DFT results

- InGaZnO4 with an amorphous structure, O atom (bonded to 2 Ga and 1 Zn; 3.36 Å from the defect) at interstitial H (charge -1; as a hydroxyl; nearest metals Zn at 2.4 Å, Ga at 2.5 Å, Ga at 2.5 Å, In at 2.7 Å and Zn at 3.2 Å): r²SCAN (remark: such values missed their lab check; a learned potential made the glass; metals trap two of the electrons, and in HSE06 such forms are almost never as stable as charge +1; includes a lasting rearrangement of the glass) ¹⁷O C_Q 5.70 MHz, asymmetry parameter of the nuclear quadrupole interaction 0.37